Calculated properties

Formula, Symmetry, Case, Method, Remark, Result, lab value
CsBiSTe, R3m, -, MACE-MPA-0 (machine-learned potential), -, Hill shear modulus 14.19 GPa; Young's modulus (Voigt–Reuss–Hill average) 36.53 GPa; elastic stiffness constant C11 49.96 GPa; elastic stiffness constant C12 16.97 GPa; elastic stiffness constant C13 18.93 GPa; elastic stiffness constant C33 48.12 GPa, -
GaAlP2, P2_1/m, -, HSE06 hybrid DFT, -, shortest interatomic contact 2.206 Å, -
In3Ga5Se4S4, P1, "neutral Se vacancy (site 1 of 4), 32-atom simulation cell, with respect to the elemental phases", r²SCAN+D3(BJ), -, defect formation enthalpy ΔH_f 2.3 eV, -
C54 RuAl2, -, "(100) slab, d_slab = 8.2 Å", SevenNet-l3i5 (machine-learned potential), -, specific surface energy 1.9 J/m2, -
MgCd3SeTe3, R3m, "neutral Se-on-Te antisite (site 1 of 3), 32-atom cell", r2SCAN meta-GGA, -, mean outward displacement of first-shell atoms from the defect site -0.131 Å; maximum atomic displacement in the host lattice 0.166 Å, -
Cu2HgBr3I, P1, "neutral Br-on-I antisite, 35-atom simulation cell, with respect to the elemental phases", r2SCAN meta-GGA, -, defect formation enthalpy ΔH_f -0.2 eV, -
Zr3Al2, P4_2/mnm, "(100) slab, d_slab = 15.2 Å", HSE06 hybrid DFT, -, calculated band gap 0.0 eV, "bulk Zr3Al2 (P42/mnm): band gap = 0 eV (metallic, no gap)"
PdF2, Pa-3, "In substituting for Pd, 1 in 8", rMS-RPBEl, -, D(E) averaged from about 0.4 eV below to about 0.4 eV above E_F 0.606 states/eV per atom, -
silver aluminum sulfide, P3m1, "Se on the S site (4-fold site), 12.5% Se doping", HSE06 hybrid DFT, -, unit cell dimension a 3.546 Å; cell parameter along the c axis 6.896 Å; avg. dopant–NN distance (4 neighbors) 2.488 Å; lattice volume change on a per-atom basis 2.099 %, -
Pt2AuZn7, P3m1, "(11-20) slab, d_slab = 6.4 Å", r2SCAN meta-GGA, -, workfunction 4.5 eV, -
Rb4NaAgLi2Te4, I-42m, -, DFT-LDA, -, cell volume per atom 31 Å³/atom, -
Pd3In7, Im-3m, -, r2SCAN meta-GGA, -, D(E) averaged from about 0.4 eV below to about 0.4 eV above E_F 0.219 states/eV per atom, -
Ta2AlC MAX phase, P6_3/mmc, "Cd on the Al site, 1-in-8 replacement", GGA-PBEsol, -, D(E) averaged from about 0.4 eV below to about 0.4 eV above E_F 0.327 states/eV per atom, -
Zr2BN, Cmcm, "(001) slab, d_slab = 6.4 Å", HSE06 hybrid DFT, -, calculated band gap 0.0 eV, -
La8AsP3Te4, R-3m, "neutral P self-interstitial, 32-atom simulation cell, with respect to the elemental phases", DFT-LDA, doubtful: it includes the strain energy of another functional's geometry, defect formation enthalpy ΔH_f 1.0 eV, -
Nb2CuC, P6_3/mmc, "Mo on the Nb site, 1-in-16 replacement", HSE06 hybrid DFT, -, D(E) averaged from about 0.4 eV below to about 0.4 eV above E_F 0.489 states/eV per atom, -